First-principles data

Formula & Space group & Case & Method & Result & experiment \\
\hline
orthorhombic Zn4Nb3Ta3 & No. 38 & - & r2SCAN & lattice constant a 3.451 Å; lattice constant c 9.757 Å; mean distance from the Zn site to its 9 nearest neighbours 2.662 Å & - \\
monoclinic Al2GaInSb4 & No. 8 & -0.5% uniaxial strain along [001] & PBEsol & lattice constant a 14.60 Å; lattice constant b 4.413 Å; lattice constant c 7.596 Å; density 5.002 g/cm³; mean distance to the nearest neighbour 2.665 Å; shortest distance from In to its first shell of neighbours 2.778 Å & - \\
MoWS4 & - & freestanding sheet, +0.75% uniaxial strain along a shortest lattice vector & PBE & lattice constant a 3.210 Å; lattice constant b 5.509 Å; mean distance to the nearest neighbour 2.414 Å; height between the outermost atoms 3.127 Å; shortest distance from Mo to its first shell of neighbours 2.418 Å; longest distance from Mo to its first shell of neighbours 2.419 Å & - \\
wurtzite CdS & P63mc & -1.2% uniaxial strain along [0001] & PBEsol & lattice constant a 4.141 Å; lattice constant c 6.631 Å; density 4.872 g/cm³; mean distance to the nearest neighbour 2.519 Å; shortest distance from S to its first shell of neighbours 2.519 Å; longest distance from S to its first shell of neighbours 2.522 Å & unstrained CdS (greenockite, P63mc): density 4.9 g/cm³ (298 K, specific gravity); unstrained CdS (wurtzite, P63mc): a = 4.13, c = 6.69 Å \\
hexagonal WZrO2 & No. 174 & at 2 GPa & PBE & lattice constant a 4.933 Å; lattice constant c 6.829 Å; density 10.63 g/cm³; mean distance to the nearest neighbour 2.160 Å; shortest distance from W to its first shell of neighbours 2.226 Å; longest distance from W to its first shell of neighbours 2.277 Å & - \\
orthorhombic RuCa2O4 & No. 64 & +2% biaxial strain in the (001) plane & r2SCAN & lattice constant a 12.77 Å; lattice constant b 5.393 Å; lattice constant c 5.173 Å; density 4.573 g/cm³; mean distance to the nearest neighbour 2.095 Å; shortest distance from O to its first shell of neighbours 1.937 Å & - \\
monoclinic Ni2CoRu & No. 9 & - & PBE & lattice constant a 5.118 Å; lattice constant b 8.892 Å; lattice constant c 4.816 Å; density 9.827 g/cm³; mean distance to the nearest neighbour 2.502 Å; β of the conventional cell 121.2 ° & - \\
Rh2O3 & R-3c & +3% biaxial strain in the (0001) plane & PBE & lattice constant a 5.331 Å; lattice constant c 13.53 Å; density 7.597 g/cm³; mean distance to the nearest neighbour 2.077 Å; shortest distance from O to its first shell of neighbours 2.077 Å; longest distance from O to its first shell of neighbours 2.096 Å & unstrained Rh2O3 (I, corundum, R-3c): a = 5.127 Å (298 K); unstrained Rh2O3 (hexagonal, R-3c): density 8.2 g/cm³ (298 K) \\